Simulation summary

crystal; case; theory; remark; result
gaseous Re(NMe2); name: (dimethylamido)rhenium; ωB97X-D3(BJ); -; E_ZPE 2.214 eV
gaseous Ti(OtBu)2⁻; doublet, anion of: bis(tert-butoxo)titanium; ωB97X-D3(BJ); -; E_ZPE 6.819 eV
gaseous SiEt(NMe2)3⁺; doublet, cation of: tris(dimethylamino)(ethyl)silane; ωB97X-D3(BJ); -; E_ZPE 8.616 eV
gaseous Mo(NtBu)Me2; name: (tert-butylimido)dimethylmolybdenum; ωB97X-D3(BJ); -; E_ZPE 5.328 eV
gaseous RuF4; name: ruthenium tetrafluoride; ωB97X-D3(BJ); -; "E_ZPE 0.238 eV; lowest harmonic frequency 88 cm⁻¹; highest normal-mode frequency (harmonic) 722 cm⁻¹"
gaseous Mo(CO)3(PF3)⁺; doublet, cation of: tricarbonyl(trifluorophosphine)molybdenum; ωB97X-D3(BJ); -; E_ZPE 0.970 eV
gaseous IrCp(PH3)⁺; doublet, cation of: (cyclopentadienyl)(phosphine)iridium; ωB97X-D3(BJ); -; E_ZPE 3.081 eV
gaseous Os(OH)2; name: dihydroxoosmium; ωB97X-D3(BJ); a ground state's spin is unsure; "E_ZPE 0.705 eV; lowest harmonic frequency 75 cm⁻¹; highest normal-mode frequency (harmonic) 3876 cm⁻¹"
gaseous SnMe2F; name: fluorodimethyltin; ωB97X-D3(BJ); -; E_ZPE 2.000 eV
gaseous Ir(EtCp)(CO)⁻; doublet, anion of: carbonyl(ethylcyclopentadienyl)iridium; ωB97X-D3(BJ); -; E_ZPE 4.012 eV
gaseous Ni(CO)2(NMe3)⁻; doublet, anion of: dicarbonyl(trimethylamine)nickel; ωB97X-D3(BJ); "more diffuse functions might bind the anion more; the ion is at best metastable"; E_ZPE 3.743 eV
gaseous V(O)H2⁻; triplet, anion of: dihydridooxovanadium; ωB97X-D3(BJ); -; E_ZPE 0.330 eV
gaseous CuCl(OH); name: chloro(hydroxo)copper; ωB97X-D3(BJ); -; E_ZPE 0.365 eV
gaseous Ge(hmds)⁺; singlet, cation of: (bis(trimethylsilyl)amido)germanium; ωB97X-D3(BJ); -; E_ZPE 6.253 eV
gaseous Sn(OH)3⁻; singlet, anion of: trihydroxotin; ωB97X-D3(BJ); -; "E_ZPE 1.047 eV; lowest harmonic frequency 143 cm⁻¹; highest normal-mode frequency (harmonic) 3857 cm⁻¹"
gaseous SrI2⁻; doublet, anion of: strontium diiodide; ωB97X-D3(BJ); -; E_ZPE 0.022 eV
gaseous Al(OH)3⁺; doublet, cation of: trihydroxoaluminium; ωB97X-D3(BJ); -; "E_ZPE 1.068 eV; lowest harmonic frequency 176 cm⁻¹; highest normal-mode frequency (harmonic) 3992 cm⁻¹"
gaseous allyl⁻; singlet, anion of: allyl radical; ωB97X-D3(BJ); -; "E_ZPE 1.732 eV; lowest harmonic frequency 312 cm⁻¹; highest normal-mode frequency (harmonic) 3202 cm⁻¹"
gaseous GeI2⁺; doublet, cation of: diiodogermylene; ωB97X-D3(BJ); -; E_ZPE 0.039 eV
gaseous PtI2⁻; doublet, anion of: platinum diiodide; ωB97X-D3(BJ); -; E_ZPE 0.027 eV
gaseous n-C4H10; name: butane; ωB97X-D3(BJ); -; E_ZPE 3.615 eV
gaseous WOF4⁺; doublet, cation of: tetrafluorooxotungsten; ωB97X-D3(BJ); -; "E_ZPE 0.340 eV; lowest harmonic frequency 112 cm⁻¹; highest normal-mode frequency (harmonic) 834 cm⁻¹"
gaseous Rh(Me-amd); name: (N,N'-dimethylacetamidinato)rhodium; ωB97X-D3(BJ); a ground state's spin is unsure; E_ZPE 3.557 eV
gaseous ZnCl2(AsH3); name: (arsine)dichlorozinc; ωB97X-D3(BJ); -; "E_ZPE 0.732 eV; lowest harmonic frequency 24 cm⁻¹; highest normal-mode frequency (harmonic) 2352 cm⁻¹"
gaseous Cu(NEt2); name: (diethylamido)copper; ωB97X-D3(BJ); -; E_ZPE 3.754 eV
gaseous CHBr2; name: dibromomethyl radical; ωB97X-D3(BJ); -; E_ZPE 0.401 eV
gaseous AlClBr2⁺; doublet, cation of: dibromochloroaluminium; ωB97X-D3(BJ); -; E_ZPE 0.106 eV
gaseous Sc(OH)⁻; doublet, anion of: hydroxoscandium; ωB97X-D3(BJ); -; E_ZPE 0.290 eV
gaseous SiMe2(OMe)⁻; singlet, anion of: methoxodimethylsilicon; ωB97X-D3(BJ); -; E_ZPE 3.094 eV
gaseous SnH2(OH2)⁻; doublet, in loosely held pieces, anion of: aquadihydridotin; ωB97X-D3(BJ); -; "E_ZPE 0.920 eV; lowest harmonic frequency 96 cm⁻¹; highest normal-mode frequency (harmonic) 3786 cm⁻¹"
gaseous ZrCl4(OH2); name: aquatetrachlorozirconium; ωB97X-D3(BJ); -; "E_ZPE 0.819 eV; lowest harmonic frequency 58 cm⁻¹; highest normal-mode frequency (harmonic) 3908 cm⁻¹"
gaseous SnCl3(NHMe)⁺; doublet, cation of: trichloro(methylamido)tin; ωB97X-D3(BJ); the ion is at best metastable; E_ZPE 1.533 eV